Computed values

Crystal; Symmetry; Case; Functional; Result
LaAg₂; No. 74; biaxial ε_∥ = +2%, (010) plane; MACE-MPA-0 (machine-learned potential); "ΔE vs. the undeformed cell 5.714 meV atom⁻¹; average in-plane stress (tensile positive) 1.792 GPa"
MoAs; P63/mmc; -; LAK; "electronic DOS in a window of about ±0.2 eV centered on the Fermi energy 0.447 states/eV per atom; avg. Fermi velocity v_F 5.649 10⁵ m/s"
Cs₂HgS₂O₆; No. 166; -; GGA-PBEsol; lowest optical-branch frequency at the BZ center (negative for an imaginary mode) 62.11 1/cm
Ta₂NbN₃; No. 174; -; GGA-PBEsol; "density 12.22 g/cm³; mean nearest-neighbour (NN) spacing 2.074 angstrom; length of lattice vector a 5.187 angstrom; lattice constant c 2.896 angstrom; avg. NN distance at the Nb site (6 neighbors) 2.165 angstrom"